B2 ruthenium monosilicide was studied in TM, where its V/N equals 12.4 A^3/atom. Within r²SCAN+D3(BJ), ordered ZrS1.5Se0.5 (Fmm2, no. 42) (at p = 12 GPa) is found to have a V/N of 17.0 A^3/atom. Within rVV10, carbon disulphide (P42/mnm, no. 136) (at p = 2 GPa) is found to have a lowest zone-center optical phonon frequency (negative if imaginary) of 78.11 cm^-1. Ir2Rh4Al3Sn3 (Pmmm, no. 47) was studied in PET-OMat-S (machine-learned potential) (remark: without LO-TO splitting), where its highest-frequency Γ mode without LO–TO splitting equals 325 cm^-1. YLuGe2O7 (C2, no. 5) was studied in HSE06+BSE, where its refractive index at 589 nm including excitonic effects equals 1.917. AlNbO4 (P21212) (-1% biaxial strain in the (100) plane) was studied in PBEsol (remark: without LO-TO splitting), where its highest-frequency Γ mode without LO–TO splitting equals 830 cm^-1. Within WC, MgVO3 (Cmcm) is found to have a net magnetic moment μ of 0.20 Bohr magnetons per atom. Within DD-RSH-CAM, Cs3RhF6 (C2/m) is found to have a calculated minimum direct energy gap of 9.057 eV. MnIr2Ga (Fm-3m, no. 225) was studied in PBEsol, where its C12 equals 222.8 GPa, its C44 equals 146.4 GPa, its maximum site-projected spin moment equals 3.341 μB, its Voigt-Reuss-Hill Poisson ratio ν_VRH equals 0.334, its longitudinal sound speed in the polycrystalline material equals 4.974 km/s and its transverse sound velocity v_t of the polycrystalline aggregate equals 2.485 km/s. Within PET-OMat-S (machine-learned potential), RuNi3Si2 (P-6m2) is found to have a V/N of 11.7 A^3/atom. Within SevenNet-l3i5+D3(BJ) (machine-learned potential), NaLaSn2O6 (P4/mmm, no. 123) is found to have a formation energy of -2.19 eV/atom. Hf5Cr (Cmmm) (on the lattice of Ti5Cr) was studied in WC, where its calculated band gap equals 0.00 eV.